DFT results

Task: estimate the GGA-PBE result for Ga3AsSb2 [Imm2].
Answer: mean atomic volume 27.8 Å³ per atom